First-principles data

We ran r2SCAN on H in an interstitial position neighboring an O vacancy in α-BeO (charge -1, atom: Be with 1 H at 1.36 Å and 3 O at 1.70 to 1.81 Å, 1.4 Å from the defect) and found that its Bader charge of Be (ground state) is 1.67 e and its change in the Bader charge of Be (from the perfect crystal) is -0.05 e.
When Be_Zn at the (111) intrinsic stacking fault in cubic ZnSe (F4̄3m) (net charge 0 e) is calculated with r2SCAN, the Bader charge of Be (on the site nearest the fault plane) is 1.64 e, the distance from Be to its nearest atom (on the site nearest the fault plane) is 2.287 Å, the Bader charge of Be (far from the fault) is 1.64 e, the distance from Be to its nearest atom (far from the fault) is 2.285 Å and the relaxation volume (far from the fault) is -12.2 Å³.
When Mo-site Be at the energy barrier top for 1/2[111̄] shear on (112) in cubic Mo (Im3̄m) is calculated with r2SCAN, the Bader charge of Be (on the site nearest the fault plane) is 0.82 e, the distance from Be to its nearest atom (on the site nearest the fault plane) is 2.527 Å, the Bader charge of Be (far from the fault) is 0.70 e, the distance from Be to its nearest atom (far from the fault) is 2.72 Å and the relaxation volume (far from the fault) is -4.8 Å³.
When Be_Al at the (0001) I2 stacking fault in hexagonal AlN (P6₃mc) (net charge -1 e) is calculated with r2SCAN, the Bader charge of Be (on the site nearest the fault plane) is 1.73 e, the distance from Be to its nearest atom (on the site nearest the fault plane) is 1.841 Å, the Bader charge of Be (far from the fault) is 1.74 e and the distance from Be to its nearest atom (far from the fault) is 1.823 Å.